PBEsol ΔSCF on r2SCAN+rVV10 geometries gives a surface Cu atom (bonded to 9 Cu, and to N of the adsorbate; 0.1 Å above the adsorbate-free surface's top heavy atom) beside intact adsorbed SiH3(NMe2) on clean Cu(111) (adsorbed at an areal density of 1.14/nm²) (remark: its lab check passed, but had no case like this) a Cu 2p3/2 binding energy (referenced to the Fermi level, calibrated to one measured line) of 932.62 eV and a Cu 2p3/2 binding energy shift relative to the substrate peak of -0.19 eV.